Simulation summary

At the r²SCAN level, rock salt LiBr (remark: doubtful: it includes the strain energy of another functional's geometry) shows an energy relative to the wurtzite structure of 5.08 meV/atom.